r²SCAN gives neutral Zr on the Pd site (Zr_Pd) in Zr2Nb2Pd [I4/mmm, tetragonal] (25-atom cell) an average DOS within approximately ±0.4 eV of the Fermi level of 1.025 states/eV per atom.